Formula, Case, Functional, Remark, Stable charge state throughout the Si band gap [e]
regular Si atom (as a self-trapping site) near the interface of HfO2/nitrided SiO2 on Si(001), "1.2 Å into the amorphous SiO2 from interface 2, the first interface of SiO2 with HfO2, at a site bonded to 4 O", DFT-r2SCAN, one site in one model; shallow levels aren't counted, 0.00
O vacancy near the SiO2/Si(001) interface (model 3), "z = 1.8 Å into a-SiO2 (z = 0 at interface 1), bonding neighbors: 2 Si", TASK, one site in one model; shallow levels aren't counted, 0.00